Compound & Symmetry & Method & Result \\
\hline
CdZn$_3$Te$_4$ & P$\bar{4}$3m & PBEsol & birefringence (extraordinary less ordinary index) 0.000 \\
PdTeSe & P2$_1$3 & PET-OMAD-S (machine-learned potential) & formation energy -0.30 eV/atom \\